r2SCAN gives ScHfInN (space group No. 186) a r2SCAN resistivity of a square wire of width 8 nm at 300 K of 18.6 uOhm cm.

PBEsol gives Ca<sub>2</sub>Hg<sub>11</sub>Pb<sub>5</sub> (space group No. 156) a logarithmically averaged phonon energy ħω_log of 3.0 meV, a London magnetic penetration depth of the defect-free crystal of 73 nm, a ξ<sub>0</sub> (clean limit) of 130 nm, a relative spread of the superconducting gap Δ<sub>k</sub> across the Fermi surface of 38 % and a product λ⟨ω²⟩ of EPC constant and mean square phonon frequency of 32 meV².

phonons alone in r2SCAN, at 300 K predicts that Tc<sub>5</sub>Si<sub>3</sub> (space group No. 140) has a r2SCAN electron mean free path at 300 K of 1.1 nm.

r2SCAN predicts that AlTi6N4 (space group P63/mmc) has a calculated band gap E<sub>g</sub> of 0.0 eV.

r2SCAN predicts that LiNi2P2 (space group I4/mmm) has an elastic shear modulus of 48 GPa and a Young's modulus of elasticity of 129 GPa.

r2SCAN+rVV10 gives BiTaS2 (space group P63/mmc) a solar absorptivity of a planar surface of 46 %, a visible light transmittance of a film 10 nm thick of 44 %, a quasi-static Q<sub>LSPR</sub> (−ε<sub>1</sub>/ε<sub>2</sub>) at 633 nm of 0.19, a spectral reflectance at 633 nm of 47 % and a 633 nm reflectivity contrast between light polarizations of 21 points.

HSE06 gives LaAgO<sub>2</sub> (space group No. 194) a calculated lowest direct bandgap of 4.30 eV.

r2SCAN+U gives Ca<sub>2</sub>AgNi<sub>2</sub>V<sub>2</sub>O<sub>8</sub>(AsO<sub>4</sub>) (space group No. 14) a largest local moment of 1.71 Bohr magnetons, a magnetization of 0.00 T and an E(lowest non-FM order) − E(FM) of -7 meV per magnetic atom.

r2SCAN gives BaSiO3 (space group P-1) a V/N of 16 Å3/atom.

r2SCAN gives ThPtSb3 (space group Pbcm) a bulk modulus B<sub>0</sub> of 90 GPa.

r2SCAN+rVV10 gives Ge<sub>5</sub>Te<sub>6</sub>Cl<sub>8</sub> (space group No. 147) a net spin moment of 0.0 μB per atom.

r2SCAN+U gives CrVF4 (space group C2/m) an elastic shear modulus of 28 GPa and a Young's modulus of elasticity of 75 GPa.

r2SCAN predicts that Ni<sub>5</sub>Cu<sub>3</sub>Be<sub>4</sub>ZnAl (space group No. 99) has a formation energy from the elements of -0.3 eV per atom.

r2SCAN+rVV10 gives Cs4HgCdSn2 (space group Pmma) a crystal density of 5.02 g/cc, a formation energy ΔE<sub>cp</sub> relative to the most competing phases of 0 meV atom⁻¹ and a crystal binding energy relative to isolated atoms of 1.85 eV per atom.

r2SCAN+rVV10 gives Li<sub>3</sub>Sn<sub>3</sub>S<sub>8</sub> (space group No. 166) a crystal density of 3.61 g/cc, a formation energy ΔE<sub>cp</sub> relative to the most competing phases of 80 meV atom⁻¹, a crystal binding energy relative to isolated atoms of 3.62 eV per atom and a density of states at the Fermi energy of 0.26 per eV per atom.

Experiment gives Y2O3 (Ia-3) a formation enthalpy of -1906 kJ/mol (298 K). vdW-DF-cx gives cubic yttrium oxide (spin-restricted) a formation energy from the elements of -3.7 eV per atom.